Calculated properties

Crystal  Symmetry  System  Functional  Remark  Result
the first transition state in the aqueous cleavage of the Si-H bond of Si(OH)3-H by HF2⁻ with NH4⁺  -  3 further explicit waters, etchant at 1 mol/L, its parts already together, associative path; at this point: Si-F forms  ωB97M-V/SMD//B3LYP-D4  -  Si-H Wiberg bond order (bond to the leaving group) 0.84; intrinsic atomic orbital charge on the central Si 1.66 e; intrinsic atomic orbital charge on the leaving H -0.22 e; Si-F Wiberg bond order (forming bond) 0.20
Cl substituting for Sc at the metastable form of the coincidence interface of Al3Sc(111) with N-terminated wurtzite AlN(000-1)  -  substituting for Sc 1.3 Å from the interface plane, one solute atom per 1.16 nm², matched at 4:13 surface cells, rotated by 13.9°, AlN strained by 3.2% and 3.2%  DFT (r2SCAN)  not checked against measurements; an idealized interface, with no sites tried inside the AlN; the clean interface may be only metastable; the solute relaxes over 1 Å off that site  segregation energy from a substitutional site in bulk Al3Sc (negative if bound) -3.82 eV
1st TS for Si-Ge cleavage with HF2⁻(aq) as the etching species and the Si(OH)F2-GeH3 cluster standing in for SiGe  -  3 further explicit waters, etchant at 1 mol/L, associative path; at this point: Si-F forms  ωB97M-V/SMD//B3LYP-D4  -  Si-Ge Wiberg bond order (bond to the leaving group) 0.90; intrinsic atomic orbital charge on the central Si 1.64 e; intrinsic atomic orbital charge on the leaving Ge 0.16 e; Si-F Wiberg bond order (forming bond) 0.18
Sn on the W site at the (114)[1-10] symmetric tilt grain boundary in C11b WSi2  -  one solute per 0.82 nm² of GB, occupying the most loosely packed W site  DFT (r2SCAN)  not checked against measurements  segregation energy from a substitutional site in bulk WSi2 (negative if bound) -1.86 eV
non-crystalline In–Ga–Zn oxide with [In]:[Ga]:[Zn] = 1:2:1  -  O atom (neighbours Ga at 1.85 Å (which has 4 O), Ga at 1.87 Å (5 O), Zn at 2.00 Å (4 O), Ga at 2.14 Å (5 O)), pristine structure from quench run 7, 1 eV line broadening, absolute energy scale set by the measured peak of ZnO  r²SCAN with a full core hole  such values missed their lab check; a learned potential made the glass  onset of the O K-edge absorption (where the cross-section reaches 0.25 Mb) 533.38 eV; centroid of the O K-edge absorption (over 528 to 548 eV) 539.16 eV; peak energy of the O K-edge absorption (1st of 3 peaks) 535.5 eV; peak energy of the O K-edge absorption (2nd of 3 peaks) 539.5 eV; peak energy of the O K-edge absorption (3rd of 3 peaks) 544.3 eV
otherwise H-terminated Si(001)-2×1  -  band of the symmetric Ge-H stretch of GeH2 bonded to Ge and Si (one mode per cell) at the reacting site after the step Ge2H6(g) → Ge2H5* + H* (at the two atoms of one dimer (bare Si and bare Si)), A_cell = 2.4 nm²  DFT (PBEsol)  not checked against measurements; the product may have lower forms  infrared intensity (per cell, field normal to the surface) 3.1 km/mol
added molybdenum atom in densified amorphous SiO2  -  in the 0 charge state, mean over the most stable site of each cell  HSE06 on r²SCAN geometries  not checked against measurements; the glass is a bond-switching model  solution energy (against a free Mo atom) -0.71 eV
H-precovered (17.6 atoms/nm²), Si-terminated C54-TiSi2(111) with adsorbed TiI4  -  lateral cell area: 1.36 nm²  optB88-vdW//rev-vdW-DF2  the same calculation in rev-vdW-DF2 missed its lab check on clean surfaces; the surface itself rearranges; it may split as it lands; the layer has a lower arrangement that the search missed; the search may have missed a lower arrangement of the layer; may include a further rebuilding of the surface  adsorption energy (negative if bound) -0.76 eV
Si3Ge in the P-4m2 structure with 4.17% Tl occupancy of the Si sublattice (1.5×10²¹ cm⁻³)  -  chemically ordered alloy, neutral supercell dopants, site coordinated by 2 Si + 2 Ge, host r2SCAN lattice constants, mm2 site symmetry, SOC neglected  HSE06 on r²SCAN geometries  not checked against measurements; another form is close in energy, and other methods may prefer it  Fermi level below the valence band edge (undoped host with as many holes in jellium) 0.434 eV
Ga vacancy near the Al2SiO5/GaN(0001) interface  -  0.8 Å into the GaN from interface 1 (Ga-face (0001) GaN against Al2SiO5), site bonded to 3 N + 1 O  DFT (r2SCAN)  one site in one model; a metastable level in HSE06; a broken-symmetry spin state; the same calculation in HSE06 missed its lab check  transition level above valence band of GaN (+1/0) 0.51 eV; transition level above valence band of GaN (0/-1) 0.72 eV
W  Im-3m, no. 229  In randomly substituted for W, concentration of 12.0 per 100 host sites  DFT (PBEsol)  -  density 18.2 g/cm³; volume change from the perfect crystal with as many sites (uncertain by 0.5 points or more) 3.1 %
amorphous In-Ga oxide (In:Ga = 1:2)  -  O atom (bonded to 3 In and 1 Ga; 2.67 Å from the defect) at an O vacancy (charge 0; the missing O was bonded to 1 In and 2 Ga; nearest metals Ga at 1.5 Å, In at 1.5 Å, Ga at 2.5 Å, Ga at 3.3 Å and In at 3.4 Å)  DFT (r2SCAN)  such values missed their lab check; a learned potential made the glass  quadrupole coupling C_Q of ¹⁷O -3.12 MHz; field-gradient asymmetry η 0.84
NH3-promoted aqueous-phase hydrolysis of the Si-Ge linkage in the Si(OH)3-GeH3 cluster representing SiGe  -  1 M etchant, 3 more waters treated explicitly, associative channel  ωB97M-V/C-PCM//B3LYP-D4  this method missed its lab check  Gibbs energy of the product complex relative to the separated reactants (25 °C) -61.8 kJ/mol
CH2NH2 on the Al-terminated (100) surface of NiAl  -  -  optB88-vdW//rev-vdW-DF2  the same calculation in rev-vdW-DF2 missed its lab check  formation energy (against CH4(g), NH3(g) and H2(g)) -0.55 eV
alpha-Al2O3  -  (F_{O} + C_{O}) complex, charge +1, spin 1, about C1 symmetry, nucleus: F with 2 Al at 1.87 to 1.97 Å, part of the defect, 2.74 Å from the atom with the most spin  PBEsol on HSE06 geometries  the ground state is unsure; in a test radical the isotropic part was over 25% off the all-electron value  isotropic ¹⁹F hyperfine coupling a 0.04 MHz; axial ¹⁹F hyperfine coupling b (A∥ = a + 2b) 5.28 MHz
dissociation of adsorbed Hf(NH3)F2 into adsorbed Hf(NH2)F2 and H on the Hf/N-terminated HfN(100) surface  -  -  RPBE//rev-vdW-DF2  this method puts whole depositions too far uphill  reaction energy (each species adsorbed separately) -1.03 eV
amorphous SiO2 with fluorine, reconstructed  -  one impact of a neutral 25 eV Kr atom, normal incidence, impact parameters 0.56 Å to F (1.4 Å deep) and 0.92 Å to Si (2.3 Å deep), slab at 0 K, depth measured from the topmost host atom, positive inward  r²SCAN molecular dynamics  one trajectory, not a mean; a learned potential made the glass  distance from the projectile to its nearest atom (at 78.2 fs) 2.40 Å; distance from the projectile to its nearest atom (at 144.3 fs) 2.40 Å; distance from the projectile to its nearest atom (at 257.7 fs) 2.94 Å; distance from the projectile to its nearest atom (at 350.1 fs) 3.43 Å; distance from the projectile to its nearest atom (at 410.1 fs) 3.58 Å
reactant complex of the gas-phase addition Mo((CH3)3CN)2Cl2 + CH3OH → Mo((CH3)3CNH)((CH3)3CN)(CH3O)Cl2  -  S = 0  ωB97X-D3(BJ)  -  H-O distance (bond that the reaction breaks) 0.97 Å; H-O Mayer bond order (bond that the reaction breaks) 0.92; Mo-O distance (bond that the reaction forms) 2.31 Å; Mo-O Mayer bond order (bond that the reaction forms) 0.33; H-N distance (bond that the reaction forms) 3.31 Å; H-N Mayer bond order (bond that the reaction forms) 0.00
am-In2O3  -  O atom (bonded to 3 In; 2.73 Å from the defect) at interstitial H (charge -1; as a hydroxyl; nearest metals In at 2.4 Å, In at 2.5 Å, In at 2.7 Å, In at 2.9 Å and In at 2.9 Å)  LAK on r²SCAN geometries  such values missed their lab check; a learned potential made the glass; it may ionize in a larger cell; metals trap two of the electrons, and in HSE06 such forms are almost never as stable as charge +1; includes a lasting rearrangement of the glass  quadrupole coupling C_Q of ¹⁷O 3.95 MHz
zinc-blende InP  F-43m, no. 216  (Si_{In} + O_{P}) complex, charge +1, spin 1/2, about Cs symmetry, nucleus: In with 4 P at 2.55 to 2.57 Å, 4.16 Å from the atom with the most spin, mean of 2 alike  DD-PBE0 on HSE06 geometries  this charge is never the stable one  net spin on the atom (in its Voronoi cell) 0.013 electrons
Si3N4 on polar-face Al0.25Ga0.75N  -  Si atom (bonded to 3 N at 1.63 to 1.66 Å; 0.0 Å from the defect's centre; 4.9 Å into the amorphous Si3N4 from the interface at the N face (000-1) of Al0.25Ga0.75N) at a Si dangling bond (backed by three N) (charge +1; 4.9 Å into the amorphous Si3N4 from the interface at the N face (000-1) of Al0.25Ga0.75N) in a stack  hybrid DFT (HSE06)  one small model of the interface  intrinsic-atomic-orbital (IAO) charge of Si (ground state) 1.49 e
isolated cobalt adatom on the (110) surface of copper subjected to 1.5% tensile biaxial strain  -  -  transition-state theory on r²SCAN+rVV10  not checked against measurements; the adatom is metastable, as it's lower once it enters or rearranges the surface  rate per path of hopping in the second easiest direction (25 °C) 5.1e-13 s⁻¹; rate per path of hopping in the second easiest direction (100 °C) 5e-08 s⁻¹; rate per path of hopping in the second easiest direction (250 °C) 0.025 s⁻¹; rate per path of hopping in the second easiest direction (400 °C) 35 s⁻¹
Ni2Al3  P-3m1, no. 164  silver diffusing by the vacancy mechanism, on the Al sublattice, in a pair with one Al vacancy  RPBE on r²SCAN geometries  not checked against measurements; the host rearranges differently round the pair and the lone vacancy; in the lowest pair an atom of Ni has filled the Al vacancy and left its own site empty  solute-vacancy binding energy (positive if they attract) 0.19 eV
HfO2  Pca21  Y on Hf's site next to interstitial H, charge -1, spin 1/2, about C1 symmetry, nucleus: H with 1 O at 1.53 Å, 2 Hf at 2.18 to 2.39 Å and 1 Y at 2.39 Å, part of the defect and with the most spin  r²SCAN on HSE06 geometries  this charge is never the stable one; the electron may be partly the host's own  isotropic ¹H hyperfine coupling a 812 MHz; axial ¹H hyperfine coupling b (A∥ = a + 2b) 7.77 MHz; net spin on the atom (in its Voronoi cell) 0.466 electrons
reactant complex of the gas-phase ligand exchange Hf(N(CH3)2)4 + SiH2I2 → Hf(N(CH3)2)3I + SiH2IN(CH3)2  -  S = 0  ωB97X-D3(BJ)  -  Si-N distance (bond that the reaction forms) 1.93 Å; Si-N Mayer bond order (bond that the reaction forms) 0.70
initially clean GaAs(110) after adsorption of 1.5 F atoms per nm²  -  reaction 1/2 F2(g) → F(surface), A = 1.35 nm² per surface cell  RPBE//r²SCAN+rVV10  r2SCAN+rVV10 missed its lab check on metals; a rebuilt layer, which a real surface needn't reach  mean reaction energy (from zero up to this coverage) -2.85 eV
wurtzite ZnO  P63mc, no. 186  (S_{O} + S_{O}) complex, charge +1, spin 1/2, about Cs symmetry, nucleus: S with 4 Zn at 2.27 to 2.34 Å, part of the defect and with the most spin, mean of 2 alike  PBEsol on HSE06 geometries  this charge is never the stable one; the isotropic part lacks core polarization  isotropic ³³S hyperfine coupling a 22.0 MHz; axial ³³S hyperfine coupling b (A∥ = a + 2b) 25.9 MHz
surface reaction acac(ads) + O(ads) → CH3C(O)CHC(CH2)O(ads) + OH(ads) on Ir(100)  -  acac: acetylacetonate  harmonic transition-state theory on RPBE//rev-vdW-DF2  -  log10 of the forward rate constant in s⁻¹ (200 °C, per site at unit coverages) 3.8; log10 of the forward rate constant in s⁻¹ (300 °C, per site at unit coverages) 5.3; log10 of the forward rate constant in s⁻¹ (400 °C, per site at unit coverages) 6.3; log10 of the backward rate constant in s⁻¹ (300 °C, per site at unit coverages) 4.4
reaction Si3H8* → SiH3SiHSiH3* + H* on Si-terminated PtSi(011) (axes b < a < c) precovered with 3.8 CH2CHCH2 per nm²  -  lateral cell area: 1.58 nm²  harmonic transition-state theory on rev-vdW-DF2  this method missed its lab check on clean surfaces' barriers  log10 of the forward rate constant in s⁻¹ (200 °C) -1.3; log10 of the forward rate constant in s⁻¹ (300 °C) 0.9; log10 of the forward rate constant in s⁻¹ (400 °C) 2.4; log10 of the backward rate constant in s⁻¹ (300 °C, per site at unit coverages) -1.8; log10 of the reaction probability per collision from the gas (300 °C, if the layer doesn't block it) -11.9
α-quartz GeO2  P3121, no. 152  Mg_{Ge} defect, m = 4 μB (q = +2) and 3 μB (q = +1), metastable geometry for q = +2 and +1  hybrid DFT (HSE06)  the same atoms are lower as another defect  mass-weighted displacement ΔQ between the charge states (+2/+1) 3.14 amu^½ Å; largest displacement of an atom between the charge states (+2/+1) 0.26 Å
second intermediate in the aqueous cleavage of the Si-Si bond of SiF3-SiH2PH2 (a cluster model of phosphorus-doped silicon) by F⁻  -  3 further explicit waters, etchant at 1 mol/L, associative path; at this point: adduct  B3LYP-D4/C-PCM  -  Si-Si distance (bond to the leaving group) 2.391 Å; Si-O distance (new bond) 2.012 Å; angle between the new bond and the bond to the leaving group 90 degrees
wurtzite GaN  P63mc  Fe on Ga's site next to interstitial N, charge -1, spin 3/2, about Cs symmetry  r²SCAN on HSE06 geometries  -  net spin on all the Fe atoms 2.86 electrons; net spin on all the Ga atoms 0.07 electrons; net spin on all the N atoms 0.08 electrons